At the DFT-r2SCAN level, triclinic Na2AgCuF8 (P-1) shows a hole effective mass at 2 degrees from the crystallographic c direction of 1.3 m_e, a hole mass m_h at 7 degrees from [1−10] of 21 m_e and a hole mass m_h at 12 degrees from [110] of 39 m_e. At the DFT-r2SCAN level, NaScIn2F6 (R3m) shows a Sc 3d orbital occupancy per atom of 1.0, a barycentre of the filled part of the Sc 3d band referenced to the valence band edge E_v of -4.80 eV, an In 5s orbital occupancy per atom of 1.8, a barycentre of the filled part of the In 5s band referenced to the valence band edge E_v of -1.23 eV, an In 5p orbital occupancy per atom of 0.5 and a barycentre of the filled part of the In 5p band referenced to the valence band edge E_v of -3.63 eV. According to DFT-r2SCAN, orthorhombic Sr3Pd3Zn (Cmcm) has an elastic constant C11 of 88.5 GPa, an elastic constant C12 of 37.3 GPa, an elastic constant C13 of 39.0 GPa, an elastic constant C22 of 69.1 GPa, an elastic constant C23 of 38.7 GPa and an elastic constant C33 of 77.5 GPa. At the r2SCAN+rVV10 shifted to the HSE06 gap level, monoclinic C8H14ClNO (P2_1) shows an E_onset (direct absorption, α = 1/μm) of 5.06 eV, a calculated absorption onset relative to the band gap of 0.00 eV, an E_onset (direct absorption, α = 10/μm) of 5.12 eV, an α_dir(589 nm) of 0.00 per μm and an ideal solar cell efficiency for a 0.5 μm thick absorber with direct absorption only of 0.0 %. At the DFT-r2SCAN level, monoclinic AgMg3(CO3)4 (C2) shows a G of 53.1 GPa, a tensile modulus of 136 GPa, a Poisson's ratio ν of 0.28, a density ρ of 3.46 g/cm³, a K of 98.4 GPa and a Ranganathan–Ostoja-Starzewski anisotropy index of 1.1. At the r2SCAN+rVV10 level, monoclinic Ba2TiSe5 (P2_1/c) shows an incompressibility of 39 GPa. At the r2SCAN+U level, trigonal NiZrTeO6 (P-31c) shows a ⟨q_Bader⟩(Ni) of 1.44 e, a ⟨q_Bader⟩(Zr) of 2.69 e, a ⟨q_Bader⟩(Te) of 3.41 e and a ⟨q_Bader⟩(O) of -1.26 e. According to DFT-r2SCAN, hexagonal BaCu2In3 (P6/mmm) has an interband part of Im ε(ω) at a photon energy of 0.5 eV of 19, an interband part of Im ε(ω) at a photon energy of 0.75 eV of 28, an interband part of Im ε(ω) at a photon energy of 1 eV of 49, an interband part of Im ε(ω) at a photon energy of 1.25 eV of 43, an interband part of Im ε(ω) at a photon energy of 1.5 eV of 28 and an interband part of Im ε(ω) at a photon energy of 2 eV of 15. According to DFT-r2SCAN, Zr2Fe (C2/m) has a net magnetization of 0.0 μB per atom. According to r2SCAN+U+rVV10, rhombohedral Rb2MoCl6 (R-3m) has a ⟨q_Bader⟩(Rb) of 0.88 e, a ⟨q_Bader⟩(Mo) of 2.00 e and a ⟨q_Bader⟩(Cl) of -0.63 e. At the r2SCAN+rVV10 level, monoclinic Cs2PbCu2Br6 (C2/m) shows a m_e* along b of 0.29 m_e, an electron mass 7° off the c-axis of 0.31 m_e and an effective mass of conduction electrons along a direction inclined 7° to the reciprocal lattice vector a* of 0.39 m_e. According to DFT-HSE06, K3NdSi2O7 (P63/mcm) (remark: 4f levels left out) has a calculated smallest direct gap of 5.12 eV. According to DFT-r2SCAN, monoclinic CaFe5As3 (P2_1/m) has an incompressibility of 104 GPa. At the DFT-r2SCAN level, orthorhombic Mo3P2 (Pnma) shows an average imaginary part of the interband relative permittivity (800–2500 nm) of 44. At the r2SCAN + SOC level, AcHSe (P63/mmc) shows a r2SCAN+SOC band gap of 2.88 eV. According to DFT-HSE06, orthorhombic SnGe3Se4 (Pmn2_1) has a calculated smallest direct gap of 0.81 eV, a calculated band gap including spin-orbit coupling of 0.79 eV and a calculated direct gap E_g,dir with spin-orbit coupling included of 0.79 eV. At the r2SCAN+rVV10 level, tetragonal Ce4AsTe3 (I4/mmm) shows a net magnetization of 0.0 μB per atom. According to DFT-r2SCAN, Ba2Rh2Ge (C2/c) has a d_NN(Rh–Ge) of 2.50 Å and a d_NN(Ba–Rh) of 3.22 Å. At the DFT-HSE06 level, triclinic ditin pyrophosphate (P-1) shows a calculated smallest direct gap of 3.75 eV, a calculated band gap including spin-orbit coupling of 3.74 eV and a calculated direct gap E_g,dir with spin-orbit coupling included of 3.74 eV. According to r2SCAN+rVV10, monoclinic Y3ScC2 (C2/m) (remark: metallic, and in good metals electrons carry most of the heat) has a B/G ratio of 1.99, a longitudinal acoustic velocity of 5.15 km/s, a v_t of 2.83 km/s, a mean sound velocity v_m of 3.15 km/s, a Debye characteristic temperature of 336 K and a theoretical minimum κ_L of 0.77 W m⁻¹ K⁻¹. At the r2SCAN+U level, monoclinic La2CoCrO6 (P2_1/c) shows a d_NN(Co–O) of 1.94 Å, a d_NN(Cr–O) of 1.98 Å and a d_NN(La–O) of 2.41 Å. At the DFT-r2SCAN level, Pd3GaBi2 (Cmc21) shows a Pd 4d orbital occupancy per atom of 9.3, an occupied Pd 4d band center relative to the Fermi level of -3.20 eV, a Ga 4s orbital occupancy per atom of 1.3, an occupied Ga 4s band center relative to the Fermi level of -6.66 eV, a Ga 4p orbital occupancy per atom of 2.0 and an occupied Ga 4p band center relative to the Fermi level of -3.35 eV. According to DFT-r2SCAN, trigonal YAl2Si2 (P-3m1) has a wavelength of the reflectance dip of 610 nm and a R at the reflectance dip of 44 %. According to r2SCAN+U, rhombohedral Cu2MnTeO6 (R3) has a density of states at the Fermi energy including spin-orbit interaction of 0.13 per eV per atom.